Relaxed structures from a DFT study of a free-standing (100) film of 6 cation layers cut from rutile (P42/mnm) TiO2; 2×2 cell, with 8 H2O taken up on each face per 54 Å² cell

They can include metastable forms, forms that only their symmetry keeps from distorting, and reference structures, such as a clean host or a free molecule. Many lattices were held, and may come from another functional. Learned potentials proposed many of the starting structures, and made any amorphous part.

A film (32 H, 64 O and 24 Ti atoms), relaxed in r2SCAN+rVV10:
120
Lattice="5.9013 0 0 0 9.1678 0 0 0 33.8" pbc="T T F"
H 4.6 5.528 6.998
H 1.688 5.639 7.02
O 3.758 5.966 7.182
O 0.832 6.064 7.182
H 3.994 6.926 7.163
H 1.055 7.028 7.16
H 5.259 8.892 7.218
H 2.285 8.98 7.174
O 1.401 8.696 7.448
O 4.374 8.591 7.478
H 1.419 8.787 8.423
H 4.362 8.702 8.45
H 0.353 5.971 8.728
H 3.289 5.878 8.773
H 4.861 1.682 9.541
O 5.799 1.389 9.635
O 3.04 1.325 9.663
H 0.43 2.2 9.748
H 2.535 2.154 9.698
O 0.011 6.042 9.668
O 2.958 6.064 9.696
H 5.369 6.85 9.774
H 3.499 6.823 10.012
O 1.46 3.737 10.238
H 1.459 7.337 10.188
O 1.45 8.311 10.217
O 4.419 3.77 10.272
O 4.433 8.315 10.291
Ti 2.999 0.129 11.087
Ti 2.942 4.469 11.113
Ti 5.876 4.505 11.125
Ti 5.857 9.163 11.302
O 1.466 1.006 11.974
O 1.478 5.557 12.016
O 4.436 5.583 11.997
O 4.428 0.963 12.074
O 2.961 3.235 12.569
O 5.886 3.24 12.567
O 0.015 7.834 12.572
O 2.935 7.813 12.567
Ti 1.509 6.812 13.392
Ti 4.387 6.829 13.401
Ti 1.467 2.337 13.475
Ti 4.426 2.341 13.528
O 0.009 1.421 14.334
O 2.938 1.421 14.335
O 2.96 5.988 14.34
O 5.892 5.996 14.346
O 1.476 3.715 14.854
O 4.425 3.704 14.873
O 1.475 8.293 14.871
O 4.424 8.304 14.856
Ti 2.937 0.001 15.717
Ti 5.894 9.13 15.721
Ti 2.953 4.583 15.819
Ti 5.894 4.644 15.768
O 1.477 0.932 16.639
O 4.425 0.935 16.633
O 1.479 5.531 16.647
O 4.422 5.523 16.647
O 0.007 3.238 17.16
O 2.947 3.236 17.157
O 0.001 7.811 17.159
O 2.95 7.813 17.162
Ti 4.415 2.232 18.039
Ti 1.448 2.264 18.014
Ti 1.486 6.908 18.032
Ti 4.412 6.957 18.09
O 2.953 1.42 18.928
O 5.896 1.43 18.943
O 0.004 6.001 18.928
O 2.947 6.014 18.946
O 1.488 3.712 19.471
O 4.414 3.715 19.469
O 1.463 8.294 19.46
O 4.436 8.295 19.456
Ti 2.949 4.584 20.335
Ti 5.9 4.621 20.255
Ti 0.034 9.15 20.408
Ti 2.908 9.154 20.416
O 1.488 0.954 21.238
O 4.412 0.973 21.236
O 1.465 5.53 21.226
O 4.438 5.535 21.229
O 5.9 3.263 21.745
O 2.96 3.303 21.843
O 2.946 7.866 21.77
O 5.889 7.893 21.793
Ti 4.48 2.298 22.519
Ti 1.428 2.445 22.744
Ti 1.481 6.767 22.667
Ti 4.444 6.797 22.652
O 5.896 1.457 23.527
O 2.96 6.036 23.549
O 0.005 6.073 23.514
H 2.967 0.472 23.632
O 2.974 1.447 23.596
H 0.926 9.12 23.79
H 3.977 4.508 24.046
H 4.958 9.135 24.041
H 1.886 4.481 24.109
O 4.401 8.337 24.128
O 1.468 8.361 24.101
O 1.394 3.644 24.153
O 4.518 3.703 24.173
H 5.449 4.012 24.268
H 1.136 8.168 25.021
H 4.066 8.253 25.067
H 0.063 1.836 25.373
H 3.011 1.918 25.401
O 0.056 1.722 26.345
O 3.032 1.821 26.375
H 0.433 0.047 26.645
H 5.072 2.017 26.61
O 0.661 8.254 26.619
O 3.589 8.345 26.626
H 3.371 0.142 26.653
H 2.148 2.104 26.653
H 5.718 7.82 26.802
H 2.732 7.924 26.788

A film (32 H, 64 O and 24 Ti atoms), relaxed in r2SCAN+rVV10:
120
Lattice="5.9013 0 0 0 9.1678 0 0 0 33.9" pbc="T T F"
H 1.533 0.202 6.986
H 4.385 0.344 7.038
H 1.493 6.19 7.194
H 4.443 6.27 7.153
O 0.632 0.009 7.294
O 3.502 0.104 7.352
O 0.591 6.471 7.406
O 3.545 6.549 7.385
H 0.624 7.46 7.37
H 3.569 7.536 7.393
H 0.609 0.367 8.2
H 3.404 0.528 8.24
H 0.19 6.087 8.949
H 3.159 6.139 8.928
H 4.979 1.527 9.481
O 0.025 1.384 9.689
H 2.441 1.987 9.709
O 3.168 1.351 9.756
O 2.754 6.019 9.83
H 0.424 2.265 9.886
O 5.682 5.992 9.853
H 5.121 6.785 10.027
H 1.719 7.361 10.149
O 1.512 8.309 10.347
H 4.028 2.753 10.371
O 1.355 3.723 10.398
O 4.308 3.695 10.373
O 4.503 8.35 10.409
Ti 2.823 4.772 11.126
Ti 3.091 9.143 11.212
Ti 0 4.533 11.309
Ti 0.036 9.131 11.418
O 1.483 1.019 12.07
O 4.362 5.566 12.127
O 4.47 0.963 12.169
O 1.403 5.535 12.165
O 2.939 3.229 12.693
O 5.847 3.243 12.689
O 0.011 7.818 12.699
O 2.927 7.814 12.683
Ti 1.477 2.312 13.526
Ti 4.385 6.806 13.536
Ti 4.352 2.367 13.573
Ti 1.481 6.884 13.646
O 2.914 1.405 14.448
O 0.001 1.404 14.455
O 2.939 5.991 14.462
O 5.877 5.998 14.46
O 1.454 3.713 14.974
O 4.411 3.694 14.995
O 1.462 8.278 14.99
O 4.406 8.301 14.977
Ti 5.874 0.058 15.799
Ti 2.961 0.015 15.857
Ti 0.005 4.553 15.885
Ti 2.958 4.572 15.957
O 1.462 0.926 16.762
O 4.409 0.932 16.752
O 1.463 5.518 16.764
O 4.404 5.514 16.764
O 2.932 3.22 17.282
O 5.89 3.224 17.285
O 2.933 7.812 17.275
O 5.889 7.804 17.278
Ti 1.451 6.914 18.114
Ti 1.459 2.24 18.155
Ti 4.414 2.254 18.207
Ti 4.41 6.941 18.184
O 2.94 1.41 19.048
O 5.889 5.99 19.047
O 5.882 1.419 19.063
O 2.934 6.001 19.066
O 1.474 3.703 19.589
O 4.403 3.702 19.584
O 1.451 8.278 19.58
O 4.42 8.283 19.577
Ti 2.935 4.615 20.435
Ti 5.899 4.618 20.38
Ti 0.025 9.129 20.536
Ti 2.904 9.113 20.536
O 1.451 5.52 21.35
O 1.475 0.934 21.354
O 4.398 0.955 21.353
O 4.426 5.524 21.352
O 5.885 3.251 21.854
O 2.932 7.846 21.898
O 5.878 7.871 21.919
O 2.948 3.291 21.954
Ti 4.452 2.296 22.622
Ti 1.469 6.754 22.806
Ti 4.435 6.781 22.78
Ti 1.409 2.422 22.853
O 5.884 1.44 23.636
O 5.894 6.057 23.645
H 2.959 0.459 23.742
O 2.962 1.433 23.709
O 2.949 6.021 23.678
H 0.915 9.111 23.909
H 4.945 9.13 24.143
H 1.878 4.453 24.225
H 3.978 4.492 24.177
O 1.454 8.35 24.222
O 4.394 8.327 24.242
O 1.376 3.622 24.267
O 4.512 3.681 24.292
H 5.448 3.977 24.388
H 1.121 8.161 25.145
H 4.058 8.25 25.182
H 0.049 1.815 25.478
H 2.997 1.901 25.506
O 0.041 1.705 26.451
O 3.016 1.807 26.481
H 5.057 2.004 26.714
O 0.649 8.244 26.731
O 3.579 8.338 26.735
H 0.418 0.037 26.756
H 3.357 0.135 26.761
H 2.132 2.091 26.756
H 5.707 7.808 26.914
H 2.724 7.913 26.897
